WBi$_2$O$_6$ (20$\bar{1}$) (C2/m, monoclinic), outermost layer O, subsurface O and Bi; r²SCAN; outer atoms move out from slab middle (O): 0.04 Å
beta-NaFeO2-type SnMgN$_2$, N self-interstitial; r²SCAN with HSE06 band edges (remark: further charges may be stable); unpaired electrons (charge +3): 0.00; unpaired electrons (charge +2): 1; unpaired electrons (charge +1): 2; unpaired electrons (charge 0): 1
Sn3Se3S (P21/m); r²SCAN+rVV10; calculated layer band gap: 0.43 eV; calculated layer least direct gap: 0.89 eV; calculated layer band gap with spin-orbit coupling: 0.44 eV
Lu$_2$CaO$_4$ (100) (Pnma, orthorhombic), outermost layer Ca, subsurface O, from the bulk band edges; r²SCAN; electron affinity: 0.39 eV
alpha-quartz SiO$_2$, Hf–Sn defect pair (Hf$_\text{Si}$–Sn$_\text{Si}$); HSE06; binding energy (positive if they attract) (between neutral defects): -0.23 eV
paramelaconite (Cu$_4$O$_3$), neutral Cu vacancy, Wyckoff position 8d at (0, 0, 0.5), in the Cu-rich limit; r²SCAN; formation energy: 1.07 eV
α-Al$_2$O$_3$, F–vacancy defect pair (F$_\text{O}$–V$_\text{O}$); r²SCAN; lowest energy found relative to the nearest pair (charge +3, 3.79 Å apart): 0.32 eV; lowest energy found relative to the nearest pair (charge +3, 3.96 Å apart): -0.12 eV; lowest energy found relative to the nearest pair (charge +3, 4.34 Å apart): -0.01 eV
NdPS (Pnma), S vacancy, site 4c at 0.48 0.25 0.69, in the growth that favours it most; r²SCAN with HSE06 band edges; formation energy with Fermi level at valence band top (charge +2): 0.43 eV; formation energy with Fermi level at valence band top (charge +1): 1.13 eV; formation energy with Fermi level at valence band top (charge 0): 1.88 eV
m-HfO$_2$, Sr–Sr defect pair (Sr$_\text{Hf}$–Sr$_\text{Hf}$); r²SCAN (remark: the host may rearrange around Sr_Hf–Sr_Hf(0); the host may rearrange around Sr_Hf–Sr_Hf(-2)); transition level above valence band (0/-2): 0.43 eV
Na8Ga2O7 (P21/c), Si on Ga's site, site 4e at 0.41 0.2 0.23, in the growth that favours it most; r²SCAN with HSE06 band edges; formation energy with Fermi level in mid gap: -0.72 eV
ordered Mg$_{0.25}$Cd$_{0.75}$Te (Amm2, orthorhombic), Cr dopant on a Mg site, Δμ at the growth limit of lowest defect ΔH$_f$; r²SCAN+rVV10 with HSE06 band edges; formation energy with Fermi level in mid gap: 0.91 eV
marcasite-type RuSb$_2$, Ge dopant on a Sb site; HSE06 (remark: further charges may be stable); transition level above valence band (+1/-1): 0.15 eV; transition level below conduction band (+1/-1): 0.34 eV
valentinite (Sb$_2$O$_3$), interstitial H, Δμ at the growth limit of lowest defect ΔH$_f$; r²SCAN with HSE06 band edges; formation energy with Fermi level at valence band top (charge +1): -0.81 eV; formation energy with Fermi level at valence band top (charge -1): 3.65 eV
Gd$_{0.25}$Y$_{0.75}$VO$_3$ (Pnma, orthorhombic), random alloy; r²SCAN+U; formation energy: -3.27 eV per atom
VNiTe$_4$ (P2/m, monoclinic); r²SCAN+rVV10; net magnetic moment: 0.00 μB per atom
SbSe$_2$ (010) (C2/m, monoclinic), outermost layer SbSe$_2$, subsurface SbSe$_2$, from the bulk band edges; r²SCAN+rVV10; ionization potential: 5.20 eV
Ta$_2$CTeSe (P3m1, trigonal); r²SCAN+rVV10; states at Fermi level with spin-orbit coupling: 0.18 per eV per atom
Ba$_4$B$_2$ON$_4$ (Cmce, orthorhombic), C dopant on an O site; r²SCAN with HSE06 band edges; transition level above valence band (-1/-2): 3.26 eV; transition level below conduction band (-1/-2): 0.74 eV
Li5La5Si4N12 (P-4b2), Cr on Li's site, site 2c at 0 0.5 0; r²SCAN with HSE06 band edges; unpaired electrons (charge +5): 0.00; unpaired electrons (charge +4): 1; unpaired electrons (charge +3): 2; unpaired electrons (charge +2): 3; unpaired electrons (charge +1): 4; unpaired electrons (charge 0): 5
ordered Hg$_{0.25}$Cd$_{0.75}$Se (Pmn2$_1$, orthorhombic), In dopant on a Cd site, site 4b, x/a = 0.25, y/b = 0.67, z/c = 0.0; HSE06; transition level above valence band (+1/0): 1.14 eV; transition level below conduction band (+1/0): 0.00 eV
TiMgN$_2$ (11$\bar{2}$6) (R$\bar{3}$m, rhombohedral), outermost layer N, subsurface MgTi, from the bulk band edges; HSE06; electron affinity: 3.70 eV
zircon VGdO$_4$ (100), outermost layer O, subsurface GdVO$_2$; r²SCAN; outer atoms move out from slab middle (O): -0.06 Å
ordered SiTe$_{0.5}$Se$_{1.5}$ (40$\bar{1}$) (Cm, monoclinic), outermost layer Se, subsurface Te, from the bulk band edges; HSE06; electron affinity: 3.82 eV
CuIn$_{0.25}$Ga$_{0.75}$Se$_2$ (I$\bar{4}$2d, tetragonal), random alloy; HSE06; calculated band gap with spin-orbit coupling: 1.15 eV; calculated gap bowing: 0.13 eV [measured: undoped CuIn0.25Ga0.75Se2 (alloy, chalcopyrite, I-42d): band gap 1.46 eV]